Within DD-RSH-CAM, a gold interstitial in α-Si3N4 (remark: a lower state may be missing; this method missed its lab check on levels) is found to have a 0–0 transition energy for hole capture starting from charge state 0 of 4.46 eV, an E_rel (h⁺ capture at q = 0) of 0.84 eV, a mean phonon energy ħω for hole capture at q = 0 of 77 meV, a lower-bound estimate of the Huang–Rhys parameter S for hole trapping in charge state 0 of 10.9, a classical activation barrier to radiationless hole capture at a centre of charge 0 of 3.90 eV and an emission peak energy for radiative hole capture in charge state 0 of 3.62 eV.

Within hybrid DFT (HSE06), silicon substituting for nitrogen in 2H-AlN is found to have a nearest-neighbour Si–N distance, charge state +5 of 1.79 angstrom, a Si dopant offset from the lattice site at q = +5 of 1.52 angstrom, a nearest-neighbour Si–N distance, charge state +2 of 1.89 angstrom, a Si dopant offset from the lattice site at q = +2 of 0.57 angstrom, a nearest-neighbour Si–Al distance, charge state +1 of 2.26 angstrom and a Si dopant offset from the lattice site at q = +1 of 0.16 angstrom.

the gas-phase dissociative ionization e⁻ + (CH2SiH3)2 → SiH3CH2CH2⁺ + SiH3 + 2 e⁻ (parent molecule: 1,4-disilabutane) was studied in CCSD(T)//ωB97X-D3(BJ) (remark: not checked against measurements), where its thermochemical threshold at 0 K equals 10.52 eV.

H2O adsorbed on diamond(100)-(2×1) with one H on each dimer atom (adsorbed as the whole molecule, 0.99 per square nanometre) was studied in RPA@PBEsol//r²SCAN+rVV10 (remark: not checked against measurements), where its energy of adsorption, negative when adsorption is favorable equals -0.08 eV.